vdW-DF2 gives MgHgTe2 in Pmn21 (+1.5% strain along the [010] axis, no transverse cell relaxation) a hole conductivity effective mass (directional harmonic mean) of 0.422 m₀.

DFT (r2SCAN) gives HfTiO4 in Pm a hole conductivity effective mass (directional harmonic mean) of 1.280 m₀, a VRH shear modulus G of 91.90 GPa, a VRH Young's modulus of 243.0 GPa, a ν (Hill average) of 0.322 and a v_L (polycrystal) of 6.696 km s⁻¹.

HSE06+D3 gives BiNS2F6 in Cmmm (remark: doubtful) a hole conductivity effective mass (directional harmonic mean) of 1.495 m₀.

DFT (PBEsol) predicts that wurtzite zinc telluride (under uniaxial strain of +1% in the [11-20] direction) has a hole conductivity effective mass (directional harmonic mean) of 0.237 m₀, a strain energy E_s of 0.456 meV atom⁻¹ and an applied uniaxial stress (σ > 0 for tension) of 0.644 GPa. As measured, unstrained ZnTe (zincblende, F-43m) has a hole mass of 0.65 m_e (300 K).